Simulation summary

formula & symmetry & method & atomic volume [Å³ per atom] \\
\hline
monoclinic Cs$_{3}$AcF$_{7}$ & Cm & r²SCAN & 26.0 \\
hexagonal YPtSi & P-6m2 & r²SCAN & 19.9 \\
monoclinic Na$_{3}$YPu$_{2}$S$_{6}$ & C2/m & r²SCAN & 23.5 \\
tetragonal Sr$_{2}$Ag$_{4}$InSn$_{3}$ & P-4m2 & r²SCAN & 25.4 \\